A Ga atom (bonded to 4 O at 1.81 to 1.90 Å) (the higher in coupling of 2 such) in low-density non-crystalline InGaZnO₄ (mass density 4.75 g/cm³) (quenched, defect-free, sample ID 6) was studied in r2SCAN with semicore states (remark: such values missed their lab check; a learned potential made the glass), where its nuclear quadrupole coupling constant C_Q of ⁷¹Ga equals 20.1 MHz.